Simulation summary

Calculations on a Cu2NiTi(001) slab [#129] (10.4 Å thin film) with HSE yield an electronic density of states near the Fermi level (within about 0.2 eV) of 0.400 states/eV per atom.

Calculations on a (001) slab of nickel monosilicide (NiSi) [#59] (9.4 Å thin film) with r2SCAN+rVV10 (remark: doubtful: it includes the strain energy of another functional's geometry) yield an E_surf of 2.29 J/m^2.

With HSE, we obtain for a neutral Ag-on-P antisite defect in Cd3AgPS6 [#9] (cell size N_atoms = 44) a computed width of the largest electronic gap close to EF of 1.813 eV and a computed electronic gap between occupied and empty levels of 0.525 eV.

Calculations on a TiAg2MgS4(100) slab [#82] (11.3 Å thin film) with HSE yield a ⟨dNN⟩ of 2.324 angstrom, a distance between the top and bottom atomic planes of the slab of 11.59 angstrom and a minimum interatomic distance of 2.167 angstrom.

Calculations on a substitutional S impurity at the Cl site (site 4 of 4) in W2NCl8 [#2] (sublattice concentration 1/24) with PET-MAD-S 1.6 (machine-learned potential) (remark: doubtful: it includes the strain energy of another functional's geometry) yield a substitution energy of 0.96 eV.

Calculations on an AlGa2B2As5(11-20) slab [#160] (3.7 Å thin film) with HSE yield a computed minimum direct band gap of 2.202 eV.

With PET-OMat-S (machine-learned potential), we obtain for a Pd2SrGe2(100) slab [#139] (8.7 Å thin film) an E_surf of 0.75 J/m^2.

With HSE06+D3, we obtain for SnZrHfS6 [#146] a computed band gap of 1.47 eV.